Formula	Case	Method	Remark	Result
clean (0001) surface of cobalt	N atom (bonded to N, and to 3 Co of the surface) of intact adsorbed N2O, coverage 1.19 per nm²	r2SCAN+rVV10	at best metastable, as a reacted form is lower	bond length N-N 1.30 Å; shortest bond length N-Co (to the surface) 1.87 Å; longest bond length N-Co (to the surface) 2.00 Å; height above the adsorbate-free surface's top heavy atom 1.3 Å
rutile O2Sn	nitrogen–nitrogen defect pair (N_O–N_O), charge +2, C1 symmetry	HSE06 at r2SCAN's lattice	-	bond length N-N (at the defect) 1.276 Å
Si(110), with one H on each top Si atom	N atom (in N2, which has no bond to the surface; bonded to N; one of 2 alike) of reacted N2O (split into N2 (with no bond to the surface) and O (on Si)), coverage 0.80 per nm²	r2SCAN+rVV10	other products may be lower	bond length N-N 1.09 Å; height above the adsorbate-free surface's top heavy atom 3.6 Å